Formula; Space group; System; Functional; Remark; Result
gas-phase reaction AlMe(NH2)2 → Al(NH2)2 + Me; -; -; PBE0-D3(BJ); not checked against measurements; "reaction enthalpy for bond cleavage at 298 K 342.1 kJ mol⁻¹; reaction entropy change at 298 K, 1 bar 153 J/(mol K)"
2H-tungsten(IV) selenide; P6_3/mmc, no. 194; Ge_W; DFT-HSE06; a lower state may be missing; highest stable defect charge state 1 e
Al at the Σ5 (310)[001] symmetric tilt grain boundary in fcc Ir; -; substituting on the most open Ir site, one solute atom per 0.94 nm²; DFT-r2SCAN; this method missed its lab check; E_seg vs. substitutional solute in bulk Ir (E_seg < 0: segregation favored) 0.01 eV
LiCaSi2; Pnma, no. 62; geometry optimized at the r²SCAN level, axis convention b < a < c; DFT-HSE06; -; "areal ballistic conductance for transport normal to the (001) plane 0.183 ×10¹⁵ S/m²; areal ballistic conductance for transport normal to the (100) plane 0.208 ×10¹⁵ S/m²; areal ballistic conductance for transport normal to the (010) plane 0.362 ×10¹⁵ S/m²; areal ballistic conductance for transport normal to the (110) plane 0.354 ×10¹⁵ S/m²; areal ballistic conductance for transport normal to the (101) plane 0.195 ×10¹⁵ S/m²; areal ballistic conductance for transport normal to the (011) plane 0.349 ×10¹⁵ S/m²"
substitutional nitrogen impurity (N_O) in amorphous In-Ga-Zn-O of composition In:Ga:Zn = 3:2:1; -; at an O site with original Ga–O bonds of 1.98 and 2.11 Å and In–O bonds of 2.12 and 2.19 Å; DD-PBE0; "a learned potential made the glass; not checked against measurements, and a related check on crystals missed; a single hole may be bound too weakly; one site in one model"; effective correlation energy U 0.11 eV
β-Si3N4(0001) functionalized with NH2 at 6.0/nm² and NH at 6.0/nm²; -; "band of the bend of NH bonded to two Si (one mode per cell) at the reacting site after the step N-MoF5* + NH3 → N-MoF4(NH2)* + HF (earlier: MoF6 binds at N-H and loses F as HF; one surface proton had also moved), simulation cell of 1.5 nm²"; DFT-PBEsol; "not checked against measurements; the product may have lower forms"; IR band intensity per simulation cell (electric field along the surface normal) 2.9 km/mol
aluminium (Al); Fm-3m, no. 225; freestanding 3.91 nm (111) film, 17 monolayers, 300 K, transport along [1-21]; RPBE on rescaled r2SCAN geometries; not checked against measurements; "conductance per unit width in the ballistic limit (Fermi energy shifted by -0.2 eV) 62.0 G₀/nm; conductance per unit width in the ballistic limit (Fermi energy shifted by -0.1 eV) 62.4 G₀/nm; conductance per unit width in the ballistic limit (Fermi energy shifted by +0.1 eV) 62.3 G₀/nm; conductance per unit width in the ballistic limit (Fermi energy shifted by +0.2 eV) 62.4 G₀/nm"
Ru (0001), bare; -; "reaction HfCp(NMe2)3 → C11H22HfN3* + H* (by C-H scission; HfCp(NMe2)3 = (cyclopentadienyl)tris(dimethylamido)hafnium) at a full inhibitor layer of CF3COOH (bound by CF3COOH → C2O2F3* + ½ H2; 6.3 per nm²), less one molecule per cell,, supercell area of 1.57 nm²"; rev-vdW-DF2//r2SCAN+rVV10; "not checked against measurements; a product has no bond to the surface, and might desorb"; ΔE_rxn (separated reactants → adsorbed products) -0.95 eV